Formula; Case; Theory; Remark; Mean length of the bonds from OH to its 2 coordinating metal ions at the negative polar termination [angstrom]; Average Bader charge qB of OH bridging 2 cations on the negatively polarised face [e]
isolated slab with 4 metal-atom layers built from bulk ferroelectric Pca21 Hf₀.₅Zr₀.₅O₂ in the (111) orientation; polar axis c, Hf and Zr in alternate planes, with 1 × (OH⁻ added on the positive face and H⁺ added on the negative face) per 45 Å² cell; r2SCAN+rVV10; not checked against measurements; 2.20; -0.71